DFT results

trigonal Hf3S2Se6Zr (P3m1, no. 156), Br substituting for S (Br_S) (site 1 of 2), substituted fraction x = 1/8 | LDA (remark: doubtful: it includes the strain energy of another functional's geometry) | substitution energy E_sub: 0.1 eV
hexagonal Co3Ge2Sn (P6/mmm, no. 191) | HSE06 | electronic DOS in a window of about ±0.4 eV centered on the Fermi energy: 0.246 states/eV per atom
orthorhombic Cu2O3Sr (Cmmm, no. 65), Co substituting for Cu (Co_Cu), doped with 8.33% cobalt | HSE06 | electronic DOS in a window of about ±0.4 eV centered on the Fermi energy: 0.000 states/eV per atom | total magnetization of the cell: 2 Bohr magnetons | maximum site-projected spin moment: 2.575 Bohr magnetons
hexagonal Al2CaCu4Hf (P-6m2, no. 187), Mo substituting for Hf (Mo_Hf), substituted fraction x = 1/4 | r²SCAN | length of lattice vector a: 4.218 angstrom | lattice parameter c: 8.438 angstrom | mean distance between the dopant and its 14 nearest neighbours: 2.800 angstrom | ΔV_atom/V_atom: -1.395 %
orthorhombic Mo2NbRh (Ama2, no. 40) | r²SCAN | volume: 16 Å³/atom
CaScB4 (P6/mmm), (11-20) surface, 7.9 Å film | LDA (remark: doubtful: it includes the strain energy of another functional's geometry) | surface formation energy: 2.4 J m⁻²
LiCl (F-43m), neutral Li vacancy, 54-atom cell | r²SCAN | total magnetization of the cell: 1 Bohr magnetons | maximum site-projected spin moment: 0.163 Bohr magnetons
rhombohedral Cl6KNaSn2 (R3, no. 146), neutral Na antisite on the Sn site (Na_Sn) (3-fold site), 30-atom simulation cell | HSEsol (remark: doubtful) | total magnetization of the cell: 0.500 Bohr magnetons | maximum site-projected spin moment: 0.164 Bohr magnetons
Cu2AlBS4 (I-4), (100) surface, 5.1 Å film | MS1 (remark: doubtful: the cells may differ in a second way, such as a distortion that only some of them made, so their differences needn't come from the stated change) | electron affinity χ: 3.4 eV
rhombohedral CoCu2Pt2(11-20) surface (R3m, no. 160), 8.0 Å thick | PBEsol | surface formation energy: 2.2 J m⁻²
tetragonal AlTaW6 (P4/mmm, no. 123), neutral W vacancy defect (Vac_W) (site 1 of 3), 32-atom simulation cell | TASK | electronic DOS in a window of about ±0.4 eV centered on the Fermi energy: 0.614 states/eV per atom
trigonal Pb2S2SnTe(11-20) surface (P-3m1, no. 164), 4.3 Å thick | r²SCAN | surface formation energy: 0.1 J m⁻²
CaRhSi (P4/nmm), In substituting for Si, 1 in 8 | LDA (remark: doubtful: it includes the strain energy of another functional's geometry) | substitution energy E_sub: 1.2 eV
tetragonal AuCl (gold(I) chloride) (I4_1/amd, no. 141), I substituting for Cl (I_Cl), doped with 6.25% iodine | evGW0@r2SCAN | calculated maximum bandgap in the neighbourhood of the Fermi energy: 3.727 eV | calculated ε(lowest unoccupied) − ε(highest occupied): 3.727 eV
monoclinic Au2NiPdSn6(010) surface (P2_1/c, no. 14), 12.8 Å thick | r2SCAN+rVV10 | electronic DOS in a window of about ±0.2 eV centered on the Fermi energy: 0.384 states/eV per atom
tetragonal Cu4La3O4S2SbSe2 (I4mm, no. 107) | SevenNet-l3i5+D3(BJ) (machine-learned potential) | ΔHf: -1.8 eV per atom
rock salt tin telluride(11-20) surface, 8.9 Å thick | vdW-DF2 | ionisation energy: 4.7 eV
tetragonal Au4CuSi3Sr2 (P-4m2, no. 115), Ni substituting for Au (Ni_Au) (site 2 of 3), substituted fraction x = 1/12 | PBEsol (remark: doubtful: it relaxed to a cell whose proportions differ from the given one's by over 8%) | substitution energy E_sub: 0.0 eV
orthorhombic GaInS2Se (Cmc2_1, no. 36), 2D sheet, 2L | r2SCAN+D3(BJ) | electron affinity χ: 4.5 eV
tetragonal BiCaIn2 (P4/mmm, no. 123), neutral In vacancy defect (Vac_In), 32-atom simulation cell, with respect to the elemental phases | HSE06 (remark: doubtful: it includes the strain energy of another functional's geometry) | formation energy E_f: 0.4 eV
Co2HfSi2 (I4/mmm), In substituting for Hf, 1 in 5 | r²SCAN | electronic DOS in a window of about ±0.4 eV centered on the Fermi energy: 0.496 states/eV per atom
tetragonal IrSi3U(100) surface (I4mm, no. 107), 4.1 Å thick | r²SCAN (remark: doubtful) | E_vac − EF: 4.6 eV
trigonal CInNZr3 (P-3m1, no. 164) | HSE03 | electronic DOS in a window of about ±0.4 eV centered on the Fermi energy: 0.330 states/eV per atom
cubic Cs2F6GaRb(110) surface (Fm-3m, no. 225), 9.7 Å thick | PBEsol | electron affinity χ: 1.8 eV